Formula  Case  Theory  Remark  Result
an O vacancy near the interface of amorphous HfO2 on amorphous InGaZnO4  0.5 Å into the amorphous InGaZnO4 from interface 2, total charge 0, reaction: the O vacancy + H2 → 2 H on its cations  RPBE  one path at one site in one model; the H2 is bound to the site; not checked against measurements  reverse barrier 0.39 eV
a Si dangling bond (backed by three Si) near the interface of HfSiO4 on Si(001)  0.6 Å into the Si from interface 1, the upper (001) face of Si against HfSiO4, total charge 0, reaction: Si• + H2O → Si-OH + H  HISS  one path at one site in one model; the released atom ends up bonded, not free; an end point may not be fully relaxed; more than one step, with one saddle converged; the path dips below its end; the products have a lower arrangement; not checked against measurements  reverse barrier 0.70 eV
oxygen vacancy (V_O) close to the interface between amorphous SiO₂ and amorphous InGaZnO₄ (model 2)  2.1 Å into the amorphous InGaZnO4 from interface 2, total charge 0, reaction: the O vacancy + H2 → 2 H on its cations  HSE06 hybrid DFT  one path at one site in one model; the H2 is bound to the site; not checked against measurements  reverse barrier 1.25 eV
(2×1) Si(100) with one fluorine atom chemisorbed on each atom of the surface dimers  etch step (*Si)SiF3 + H2O(g) → *SiH + SiF3(OH)(g) (H2O breaking the last Si-Si back bond; once the site has reacted with 2 F2), 1.18 nm² cell  r2SCAN+rVV10  this method missed its lab check on barriers; a higher saddle may lie on the way; may include the relief of strain in an etched pit; the saddle covers only a later part of the step; the saddle covers only part of the step  backward activation energy Ea,b (adsorbed products as reference) 1.98 eV
α-AlF₃(011̄2) carrying one AlF₃ adspecies  ligand transfer F* + BCl3 → Cl* + BFCl2, which hands Cl to the added Al atom (originally bonded to 5 F; already with 2 Cl in place of as many F), 1.92 nm² cell  HSE06-D3(BJ)//r2SCAN+rVV10  r2SCAN+rVV10 missed its lab check on barriers; a higher saddle may lie on the way; other bonds change too; the barrier may be largely the molecule's release from another site  transition-state energy relative to the adsorbed products 0.41 eV
clean Ge(001)-2×1 at an in-plane strain of +1.5%  reaction BH3(g) → BH2* + H* (dissociative adsorption) at the two atoms of one dimer (bare Ge and bare Ge), 2.64 nm² cell  r2SCAN+rVV10  this method missed its lab check on barriers; other bonds change too  reverse barrier 0.17 eV
an O vacancy near the interface of SiO2 on relaxed Si0.25Ge0.75(001)  0.1 Å into the Si0.25Ge0.75 from interface 1, total charge 0, reaction: Si-Si + H2 → Si-H + H-Si  HSE06 hybrid DFT  one path at one site in one model; not checked against measurements  reverse barrier 1.75 eV
regular Si-O bond near the interface of SiO2 on the polar faces of 4H-SiC  0.1 Å into the amorphous SiO2 from interface 1, the Si face, (0001), of 4H-SiC against SiO2, total charge 0, reaction: Si-O + H2 → Si-H + H-O  RPBE  one path at one site in one model; not checked against measurements  reverse barrier 0.75 eV